{"formula": "Cs2PtTe8Se8", "sg": "#117", "xc": "r²SCAN+rVV10", "net moment [μB/atom]": 0.00}
{"formula": "InGa3Sb4", "sg": "#215", "xc": "r²SCAN+rVV10", "net moment [μB/atom]": 0.00}
{"formula": "V2BeB5", "sg": "#8", "xc": "r2SCAN", "shear modulus [GPa]": 223, "Young's modulus [GPa]": 511}
{"formula": "PbSc2Te3Se", "sg": "Pnma", "xc": "r2SCAN", "bulk modulus [GPa]": 49}
{"formula": "(001) Fe2CoAs2P4 surface", "sg": "#2", "case": "without spin polarization", "xc": "r2SCAN", "work function [eV]": 5.10}
{"formula": "In6AsP5", "sg": "#157", "xc": "G0W0 with spin-orbit coupling", "calculated band gap [eV]": 1.28}
{"formula": "OsW2Te4", "sg": "P1", "xc": "r²SCAN+rVV10", "volume [Å³/atom]": 25.4}
{"formula": "(101) ZnAlON surface", "sg": "#24", "xc": "r2SCAN", "surface energy [J/m2]": 2.13}
{"formula": "Pb2ScNbO6", "sg": "R3", "xc": "r²SCAN with independent particles and HSE06's gap, where absorption reaches 1 per μm", "remark": "by direct transitions alone, 0.06 eV above the indirect gap", "photon energy at which absorption reaches 1 per μm [eV]": 4.10}
{"formula": "Nb6Si5", "sg": "#72", "xc": "r2SCAN", "net moment [μB/atom]": 0.00}
{"formula": "Hf2ZrO6", "sg": "C2/m", "xc": "r²SCAN0", "remark": "without LO-TO splitting", "top optical phonon [cm-1]": 879}
{"formula": "CsRbCdSiSe4", "sg": "#15", "xc": "HSE06", "calculated least direct gap [eV]": 2.59}
{"formula": "vanadyl trifluoride", "sg": "#88", "xc": "r2SCAN", "density [g/cm³]": 3.18, "energy above competing phases [meV/atom]": 5, "cohesive energy [eV/atom]": 4.88, "measured": "VOF3 (phase not stated): density = 2.459 g/cm³ (293 K, pycnometry)"}
{"formula": "NbPo3", "sg": "#63", "xc": "r²SCAN+rVV10", "net moment [μB/atom]": 0.00}
{"formula": "LiBaAgSiTe4", "sg": "I-4", "xc": "HSE06+D3", "calculated band gap [eV]": 0.76}
{"formula": "Cr3PdN", "sg": "#221", "xc": "OFR2", "remark": "the magnetic order is undecided", "net moment [μB/atom]": 0.30}
{"formula": "Sr7LaTa4Nb2V2O24", "sg": "#5", "xc": "r2SCAN", "volume [Å³/atom]": 12.9}
{"formula": "(111) Fe3Ni surface", "sg": "#123", "xc": "r2SCAN", "work function [eV]": 4.80}
{"formula": "SrW4C4", "sg": "I4/m", "case": "(121) surface", "xc": "r2SCAN", "surface energy [J/m2]": 1.87}
{"formula": "(100) Cd2ZnO3 surface", "sg": "#44", "xc": "r2SCAN", "surface energy [J/m2]": 0.92}
{"formula": "iron(III) titanate", "sg": "#63", "xc": "HSE06, on the structure from r²SCAN+U, of the electrons alone, at long wavelengths", "refractive index": 2.276, "birefringence": 0.046, "measured": "refractive index = 2.39 (pseudobrookite, at 589 nm)"}
{"formula": "SrWO2N", "sg": "#51", "xc": "r2SCAN", "least plasma energy over polarisations [eV]": 3.41, "ratio of the second-greatest to the greatest of the three principal plasma energies": 0.87, "share of sunlight that a flat surface absorbs [%]": 51, "transmittance of daylight through a film 10 nm thick [%]": 66, "plasmonic quality −ε1/ε2 at 633 nm": 0.22, "reflectance at 633 nm [%]": 54}
{"formula": "YAg2Zn2GaTe2O12", "sg": "#142", "xc": "r2SCAN", "net moment [μB/atom]": 0.00}
{"formula": "monoclinic GaAlO3", "sg": "#12", "xc": "r2SCAN", "net moment [μB/atom]": 0.00}
{"formula": "Bi2Sb4Te9", "sg": "#164", "xc": "HSE06 with spin-orbit coupling", "band gap by HSE06 with spin-orbit coupling [eV]": 0.15, "inversion energy by HSE06 (negative if inverted) [eV]": -0.35, "topological band gap by HSE06 [eV]": 0.15}
{"formula": "Hg2CdZnSeS3", "sg": "#8", "xc": "r²SCAN+rVV10", "density [g/cm³]": 6.39, "energy above competing phases [meV/atom]": 43, "cohesive energy [eV/atom]": 2.57}
{"formula": "In8SbAs7", "sg": "#216", "xc": "r²SCAN+rVV10", "density [g/cm³]": 5.62, "energy above competing phases [meV/atom]": 12, "cohesive energy [eV/atom]": 3.17, "states at Fermi level [per eV per atom]": 0.00}
{"formula": "zirconium monoarsenide", "sg": "#225", "xc": "r²SCAN+rVV10", "energy of formation [eV/atom]": -1.29}
{"formula": "AlSBr", "sg": "#198", "xc": "r2SCAN", "volume [Å³/atom]": 27.9}
{"formula": "Co3RuB4", "sg": "Pm", "case": "gap: HSE06, wavelength: 248, period: 100, width: 30, height: 150", "xc": "Meep, on r²SCAN", "wire-grid extinction ratio at 248 nm [dB]": 36.5, "wire-grid transmittance at 248 nm [%]": 43}
{"formula": "KTiO2", "sg": "#122", "xc": "r²SCAN+U", "bulk modulus [GPa]": 56}
{"formula": "Er2HfS5", "sg": "Pbam", "xc": "r²SCAN+rVV10", "volume [Å³/atom]": 20.2}